PBEsol ΔSCF on r2SCAN+rVV10 geometries predicts that an N atom (bonded to 3 C, and to Ti of the surface) of intact adsorbed NMe3 on bare TiN(100) (coverage 0.86 per nm²) (remark: its lab check passed, but had no case like this; the hole is probably overscreened in this small cell) has a N 1s core-level binding energy relative to EF (calibrated against one experimental peak) of 401.41 eV and a N 1s binding energy shift relative to the substrate peak of 3.97 eV.

r2SCAN ΔSCF on r2SCAN+rVV10 geometries gives an N atom (in C2H6N; bonded to 2 C, and to Ta of the surface) of reacted SiMe3(NMe2) (split into C3H9Si (on N) and C2H6N (on Ta)) on bare cubic TaN(100), distorted (coverage 0.65 per nm²) (remark: its lab check passed, but had no case like this; the thin slab distorts; the surface is metastable, as it has a lower form; the slab is probably too thin, so it may be 0.4 eV off; other products may be lower) a N 1s core-level binding energy relative to EF (calibrated against one experimental peak) of 398.15 eV, a N 1s binding energy shift relative to the substrate peak of -0.28 eV, a N 1s core-level shift excluding final-state screening, relative to the same line of the substrate of -1.53 eV and a final-state contribution to the N 1s core-level shift relative to the substrate peak of 1.25 eV.